FeCo2Ni (#123) by GGA-PBE (remark: doubtful: it includes the strain energy of another functional's geometry) -> energy of formation -0.02 eV/atom
HfZrN2 (C2/m) by r²SCAN (remark: doubtful: it includes the strain energy of another functional's geometry) -> energy of formation -1.88 eV/atom
Pt2Pd3 (#71) by SevenNet-l3i5 (machine-learned potential) -> energy of formation -0.04 eV/atom
ordered In0.25Ga0.75As (#156) by GGA-PBE -> energy of formation -0.29 eV/atom
tungsten diphosphide (#36) by GGA-PBEsol (remark: doubtful: it includes the strain energy of another functional's geometry) -> energy of formation -0.47 eV/atom
LaY5Al2O12 (#8) by SevenNet-0 (machine-learned potential) -> energy of formation -3.44 eV/atom
ordered Sn0.125Si0.875C (#6) by GGA-PBE -> energy of formation -0.08 eV/atom
CsAuIBr2 (#69) by SevenNet-l3i5 (machine-learned potential) (remark: doubtful) -> energy of formation -0.94 eV/atom
B6N3AsP2 (#157) by PET-OMat-S (machine-learned potential) -> energy of formation -0.13 eV/atom
ordered SnS0.5Te0.5 (#166) by GGA-PBEsol -> energy of formation -0.36 eV/atom
TiCoNiSi2 (I-4m2) by GGA-PBEsol -> energy of formation -0.67 eV/atom
Na3Li2ReO6 (C2) by SevenNet-0 (machine-learned potential) -> energy of formation -1.82 eV/atom
InVO3 (#155) by r²SCAN (remark: doubtful: it includes the strain energy of another functional's geometry) -> energy of formation -2.17 eV/atom
CsKAgBiBr6 (F-43m) by r2SCAN+D3(BJ) (remark: doubtful: it includes the strain energy of another functional's geometry) -> energy of formation -1.42 eV/atom
AuGa2 (I4/mcm) by LAK (remark: doubtful: it includes the strain energy of another functional's geometry) -> energy of formation 0.03 eV/atom
GaAl5As6 (#25) by GGA-PBEsol (remark: doubtful: it includes the strain energy of another functional's geometry) -> energy of formation -0.41 eV/atom